DFT results

- (111)-oriented vacancy-ordered double perovskite Rb2SnBr6 surface, film thickness 6.1 Å: r2SCAN ionization potential 6.7 eV
- Mo2Te3S in Cm, sheet, 1 layer: HSE06@PBE (remark: doubtful) ionization potential 4.9 eV
- ScInN2 (scandium indium nitride) in P3m1, (11-20) surface, film thickness 5.3 Å: PBEsol ionization potential 4.5 eV
- InGaSe2 (indium gallium selenide) in R3m, two-dimensional (2D) nanosheet, N = 4 layers: optB88-vdW (remark: doubtful) ionization potential 5.7 eV